Crystal, Theory, Ta-Cl distance (reacting bond in the first reactant) [Å], Ta-Cl Mayer bond order (reacting bond in the first reactant), Hirshfeld charge on the Ta in the first reactant [e]
homogeneous gas reaction Ta(CH3)3Cl2 + SiF2 → Ta(SiClF2)(CH3)3Cl (bond insertion), ωB97X-D3(BJ), 2.33, 1.11, 0.68